{"formula": "rutile tin(IV) oxide", "case": "Zr-on-Sn substitution (Zr_Sn), dopant: Zr, 12.5%", "xc": "DFT-HSE06", "theoretical largest energy gap near the Fermi level [eV]": 3.356, "theoretical ε(lowest unoccupied) − ε(highest occupied) [eV]": 3.356, "measured": "undoped SnO2 (P42/mnm): band gap = 3.54 eV"}
{"formula": "GeBi2Te4", "sg": "R-3m", "xc": "r²SCAN+rVV10", "theoretical largest energy gap near the Fermi level [eV]": 0.816, "theoretical ε(lowest unoccupied) − ε(highest occupied) [eV]": 0.816, "measured": "band gap = 0.23 eV"}